{"compound": "holmium platinum silicide HoPt2Si", "space_group": "Pnma", "system": "(100) surface plane, outermost layer Ho, subsurface Si", "method": "r2SCAN", "shift of the outer Ho atoms toward the vacuum, relative to the slab midplane [Å]": -0.24}
{"compound": "Y3HfAs4", "space_group": "Cmmm", "system": "(201) surface, ending in Y3HfAs4 over Y3HfAs4", "method": "r2SCAN", "shift of the outer As atoms toward the vacuum, relative to the slab midplane [Å]": 0.09, "shift of the outer Y atoms toward the vacuum, relative to the slab midplane [Å]": -0.09, "shift of the outer Hf atoms toward the vacuum, relative to the slab midplane [Å]": -0.28}
{"compound": "SrPt2Al2 intermetallic", "space_group": "I4/mmm", "system": "(001) surface plane, outermost layer a half-occupied layer of Sr, subsurface Pt", "method": "r2SCAN", "shift of the outer Sr atoms toward the vacuum, relative to the slab midplane [Å]": -0.12}
{"compound": "BiGaTeO6(11-20) slab", "space_group": "P312", "system": "outermost layer a half-occupied layer of O, subsurface a half-occupied layer of O and O", "method": "r2SCAN", "shift of the outer O atoms toward the vacuum, relative to the slab midplane [Å]": -0.33}
{"compound": "Mn3Sn2 intermetallic", "space_group": "Pnma", "system": "(001) surface plane, outermost layer Sn, subsurface 2 Mn", "method": "r2SCAN", "shift of the outer Sn atoms toward the vacuum, relative to the slab midplane [Å]": 0.15}
{"compound": "cadmium sulphate(110) slab", "space_group": "Cmcm", "system": "outermost layer a half-occupied layer of Cd, subsurface O", "method": "r2SCAN", "shift of the outer Cd atoms toward the vacuum, relative to the slab midplane [Å]": -1.02}
{"compound": "rock-salt sodium hydride(110) slab", "system": "outermost layer a half-occupied layer of NaH, subsurface NaH", "method": "r2SCAN", "shift of the outer H atoms toward the vacuum, relative to the slab midplane [Å]": -0.09, "shift of the outer Na atoms toward the vacuum, relative to the slab midplane [Å]": -0.16}
{"compound": "barium orthophosphate(0001) slab", "space_group": "R-3m", "system": "outermost layer Ba, subsurface 3 O", "method": "r2SCAN", "shift of the outer Ba atoms toward the vacuum, relative to the slab midplane [Å]": -0.14}
{"compound": "trivanadium tetrasulfide(20-1) slab", "space_group": "C2/m", "system": "outermost layer S, subsurface VS", "method": "r2SCAN", "shift of the outer S atoms toward the vacuum, relative to the slab midplane [Å]": 0.02}
{"compound": "lanthanum zinc aluminum germanide LaZn2AlGe", "space_group": "P4/nmm", "system": "(112) surface plane, outermost layer ZnGe, subsurface La2Zn2Al2", "method": "r2SCAN", "shift of the outer Ge atoms toward the vacuum, relative to the slab midplane [Å]": -0.01, "shift of the outer Zn atoms toward the vacuum, relative to the slab midplane [Å]": -0.21}
{"compound": "ErPdSn intermetallic", "space_group": "Pnma", "system": "(100) surface plane, outermost layer Er, subsurface PdSn", "method": "r2SCAN", "shift of the outer Er atoms toward the vacuum, relative to the slab midplane [Å]": -0.37}
{"compound": "NbNiB", "space_group": "Cmcm", "system": "(001) surface, ending in NbNiB over NbNiB", "method": "r2SCAN", "shift of the outer Nb atoms toward the vacuum, relative to the slab midplane [Å]": -0.04, "shift of the outer Ni atoms toward the vacuum, relative to the slab midplane [Å]": -0.16, "shift of the outer B atoms toward the vacuum, relative to the slab midplane [Å]": -0.05}